Sc3RhPdPtGa3 (#174) by r2SCAN meta-GGA => absorption cross section per particle volume (C_abs/V) for a small sphere immersed in water, 400 to 700 nm 14 μm²/μm³, absorption cross section per particle volume (C_abs/V) for a small sphere immersed in water, 700 to 1350 nm 6.0 μm²/μm³
La2BiO2 (#139) by r2SCAN meta-GGA => absorption cross section per particle volume (C_abs/V) for a small sphere immersed in water, 400 to 700 nm 6.2 μm²/μm³, absorption cross section per particle volume (C_abs/V) for a small sphere immersed in water, 700 to 1350 nm 28 μm²/μm³